Calculated properties

Crystal  Space group  System  Functional  Magnetic moment [μB/atom]
Fe$_{13}$Ge$_3$  Pm$\bar{3}$m  -  GGA-PBEsol  1.54
Gd$_3$NbO$_7$  C222$_1$  +4.5% shear strain between [010] and [100]  HSE06 hybrid DFT  1.91
WMnAg<sub>2</sub>O<sub>6</sub>  R3, rhombohedral  -  GGA-PBEsol  0.30
V$_3$PO$_7$  R3m  spins 120° order  GGA-PBEsol  0.00